Simulation summary

compound & system & theory & remark & result \\
\hline
an O vacancy near the interface of amorphous Al2O3 on amorphous InGaZnO4 & 2.0 Å into the amorphous Al2O3 from interface 1, total charge +1, reaction: H in the O vacancy → the vacancy + H on a nearby anion & HSE06 + transition-state theory with a kT/h prefactor & one path at one site in one model; not checked against measurements & log10(kf/s⁻¹) with zero-point energy correction at 125 °C -14.6; log10(kf/s⁻¹) with zero-point energy correction at 400 °C -3.1 \\
silicon dangling bond back-bonded to three oxygen atoms near the interface of SiO2 with Si0.75Ge0.25(001) coherently strained to Si & 3.6 Å into the amorphous SiO2 from interface 2, total charge 0, reaction: Si-Cl + H2O → Si-OH + HCl & r²SCAN + transition-state theory with a kT/h prefactor & one path at one site in one model; the reactants have a lower arrangement; not checked against measurements & log10(kf/s⁻¹) with zero-point energy correction at 125 °C -1.4; log10(kf/s⁻¹) with zero-point energy correction at 400 °C 4.7 \\
Si dangling bond (backed by one Ge, one O and one Si) near the interface of HfO2/SiO2 on Si0.75Ge0.25(001) strained to Si & 0.6 Å into the Si0.75Ge0.25 from interface 1, the upper (001) face of Si0.75Ge0.25 against SiO2, total charge 0, reaction: Si• + H2S → Si-SH + H & r²SCAN + transition-state theory with a kT/h prefactor & one path at one site in one model; the released atom ends up bonded, not free; more than one step, with one saddle converged; not checked against measurements & log10(kf/s⁻¹) with zero-point energy correction at 125 °C 8.7; log10(kf/s⁻¹) with zero-point energy correction at 400 °C 10.7; zero-point-corrected log10 of the reverse reaction rate in s⁻¹ at 125 °C 7.9; zero-point-corrected log10 of the reverse reaction rate in s⁻¹ at 400 °C 10.2 \\
a C dangling bond (backed by three Si) near the interface of SiO2 on the polar faces of 4H-SiC & 0.8 Å into the 4H-SiC from interface 2, the C face, (000-1), of 4H-SiC against SiO2, total charge 0, reaction: C• + HF → C-F + H & RPBE + transition-state theory with a kT/h prefactor & one path at one site in one model; not checked against measurements & log10(kf/s⁻¹) with zero-point energy correction at 125 °C -26.4; log10(kf/s⁻¹) with zero-point energy correction at 400 °C -10.1; zero-point-corrected log10 of the reverse reaction rate in s⁻¹ at 125 °C 4.7; zero-point-corrected log10 of the reverse reaction rate in s⁻¹ at 400 °C 8.3 \\
Si dangling bond with two Si and one O back bonds near the interface of Si(001) with a HfO2/SiO2 stack & 0.5 Å into the Si from interface 4, the lower (001) face of Si against SiO2, total charge +1, reaction: Si-H + H on an anion → bare Si + H2 & r²SCAN + transition-state theory with a kT/h prefactor & one path at one site in one model; the reactants have a lower arrangement; the same calculation in HSE06 missed its lab check & log10(kf/s⁻¹) with zero-point energy correction at 125 °C 6.0; log10(kf/s⁻¹) with zero-point energy correction at 400 °C 9.0 \\
regular O atom near the interface of amorphous Al2O3 on β-Ga2O3(-201) & 2.6 Å into the amorphous Al2O3 from interface 2, total charge +1, reaction: O-H → H on another O, sought towards the channel's middle & HSE06 + transition-state theory with a kT/h prefactor & one path at one site in one model; not checked against measurements & log10(kf/s⁻¹) with zero-point energy correction at 125 °C 10.8; log10(kf/s⁻¹) with zero-point energy correction at 400 °C 11.9 \\
V_O defect in the interface region of a-HfO2 on a-InGa3Zn2O8 & 0.1 Å into the amorphous HfO2 from interface 2, total charge +1, reaction: H in the O vacancy → the vacancy + H on a nearby anion & HSE06 + transition-state theory with a kT/h prefactor & one path at one site in one model; not checked against measurements & log10(kf/s⁻¹) with zero-point energy correction at 125 °C -4.6; log10(kf/s⁻¹) with zero-point energy correction at 400 °C 2.8 \\
V_O defect in the interface region of a-HfO2 on a-InGaZnO4 & 0.8 Å into the amorphous InGaZnO4 from interface 1, total charge +1, reaction: H in the O vacancy → the vacancy + H on a nearby anion & r²SCAN + transition-state theory with a kT/h prefactor & one path at one site in one model; may include a change elsewhere in the stack; not checked against measurements & log10(kf/s⁻¹) with zero-point energy correction at 125 °C 2.9; log10(kf/s⁻¹) with zero-point energy correction at 400 °C 7.2; zero-point-corrected log10 of the reverse reaction rate in s⁻¹ at 125 °C 3.1; zero-point-corrected log10 of the reverse reaction rate in s⁻¹ at 400 °C 7.3 \\